We ran LAK on r2SCAN+rVV10 geometries on 2H-MoS₂:I (P63/mmc, 6.25% S-site substitution, [I] = 2.3×10²¹ cm⁻³) (layered bulk, periodic dopants (q = 0), undoped r2SCAN+rVV10 cell, w/o SOC) (remark: the same calculation in HSE06 missed its lab check) and found that its optical effective mass for the same electron doping modeled by a rigid Fermi-level shift in the undoped host is 0.841 m_e and its unscreened plasma energy Ep for an equal density of conduction electrons in the frozen band structure of the undoped crystal is 1.94 eV.

We ran DFT-r2SCAN on Si₃Ge (P-4m2) doped with boron to 3.8×10²⁰ cm⁻³ (1.04% of the silicon sites) (ordered alloy, neutral dopants in periodic images, 4 Si neighbours, cell of undoped host at r2SCAN, -42m, no SOC) (remark: the same calculation in HSE06 missed its lab check; another form is close in energy, and other methods may prefer it) and found that its optical hole mass with EF shifted rigidly in the undoped host bands to give the same hole count is 0.324 m_e and its unscreened free-carrier plasma energy from rigid emptying of the undoped host's valence bands to the same hole concentration is 1.27 eV.

We ran HSE06 on r2SCAN geometries on the F-43m GaP host with sulfur incorporated at 3.12% of the phosphorus lattice positions (7.7×10²⁰ cm⁻³) (periodically doped with neutral impurities, r2SCAN cell parameters from before doping, excluding SOC) (remark: this method missed its lab check; the sampled k-points may miss some valleys) and found that its electron optical mass in the jellium-doped pure host at equal carrier density is 0.418 m_e and its Drude plasma frequency of the pristine host with the same electron concentration and a uniform compensating background is 1.60 eV.

When 2H-phase MoSe₂ (P63/mmc) with 4.17% Zr-for-Mo substitution (dopant concentration 6.7×10²⁰ cm⁻³) (layered bulk, periodic dopants (q = 0), undoped r2SCAN+rVV10 cell, w/o SOC) is calculated with r2SCAN on r2SCAN+rVV10 geometries (remark: the same calculation in HSE06 missed its lab check; the sampled k-points may miss some valleys), the hole optical effective mass (undoped host, same hole concentration, jellium background) is 1.01 m_e and the bare plasma frequency ωp of the pristine host at equal hole density in a uniform neutralising background is 1.36 eV.

When InAlP₂ (P-4m2) doped with zinc to 6.8×10²⁰ cm⁻³ (6.25% of the aluminum sites) (ordered-alloy model without spin-orbit coupling, periodic arrangement of neutral dopant atoms, undoped bulk r2SCAN cell dimensions) is calculated with LAK on r2SCAN geometries (remark: the same calculation in HSE06 missed its lab check), the optical hole mass with EF shifted rigidly in the undoped host bands to give the same hole count is 0.700 m_e and the unscreened free-carrier plasma energy from rigid emptying of the undoped host's valence bands to the same hole concentration is 1.16 eV.